Calculated properties

crystal	symmetry	theory	result
SrSe2	C2/c	AM05	calculated lowest direct band-gap energy E_dir 0.315 eV
K3BO3	P6_3/m	DFT-r2SCAN	average electron effective mass 0.92 m_e